Simulation summary

formula  symmetry  system  functional  nearest-neighbor distance averaged over all atoms [angstrom]  distance from arsenic to the closest atom in its first coordination shell [angstrom]  distance from As to its farthest first-shell neighbor [angstrom]
Ga7P3As2Sb2  R3m  +3.6% shear strain between [11-20] and [0001]  DFT (r2SCAN)  2.430  2.454  2.479